DFT results

crystal  case  theory  remark  IR band intensity per simulation cell (electric field along the surface normal) [km/mol]
clean Si(001)-2×1  band of the rock of GeH3 bonded to Ge (2 modes per cell) at the reacting site after the step GeH4(g) → GeH3* + H* (at neighbouring atoms of two dimers in one row (bare Ge and bare Ge)), 2.4 nm² cell  DFT (PBEsol)  not checked against measurements; the product may have lower forms  0.3
α-cristobalite SiO2(101) surface with 4.9 single silanol groups per nm²  band of the Si-O stretch of O bonded to Hf and Si (mixed with the Hf-O stretch of O bonded to Hf and Si; one mode per cell) at the reacting site before the step O-HfCl3* + NH3 → O-HfCl2(NH2)* + HCl (earlier: HfCl4 binds at O-H and loses Cl as HCl), 1.6 nm² per periodic cell  rev-vdW-DF2  not checked against measurements  340
NH2/NH-terminated β-Si3N4(0001) (6.0 NH2 nm⁻², 6.0 NH nm⁻²)  band of the rock of CH3 bonded to Si (mixed with the antisymmetric Si-C stretch of CH3 bonded to Si; skeletal bend at Si bonded to two C and two N; the 2nd highest in wavenumber of 4 such; one mode per cell) at the reacting site after the step N-H* + SiMe3(NMe2) → N-SiMe2(NMe2)* + CH4, 1.5 nm² per periodic cell  DFT (PBEsol)  not checked against measurements; the product may have lower forms  10
hydroxylated monoclinic HfO2(-111), with 2.3 terminal OH and 2.3 bridging OH per nm²  band of the Hf-O stretch of OH bonded to Hf (mixed with the torsion of OH bonded to Hf; one mode per cell) at the reacting site before the step OH* + EtSH → SEt* + H2O, 1.3 nm² cell  r2SCAN+rVV10  not checked against measurements  3.7
GaN(0001) with NH2 and NH3 coadsorbed in a 3:1 ratio and occupying all top-layer Ga sites  band of the rock of NH3 bonded to Ga (mixed with the rock of NH2 bonded to Ga; wag of NH2 bonded to Ga; the lower in wavenumber of 2 such; 5 modes per cell), 1.0 nm² per periodic cell  DFT (PBEsol)  not checked against measurements; the slab has an unscreened polarization field  6.5
Ge(100)-(2×1), with one Cl on each dimer atom  band of the Ge-Cl stretch of Cl bonded to Ge (mixed with the motion of the slab's own bonds; 8 modes per cell), 1.3 nm² cell  r2SCAN+rVV10  not checked against measurements; this method's intensities are noisy on Si and Ge, and weak ones by twofold or more  65
hydroxylated α-Al2O3(1-102) with terminal and bridging OH densities of 4.1 and 4.1 nm⁻²  band of the O-H stretch of hydrogen-bonded OH bonded to three Al (5 modes per cell), 1.2 nm² per periodic cell  r2SCAN+rVV10  not checked against measurements  750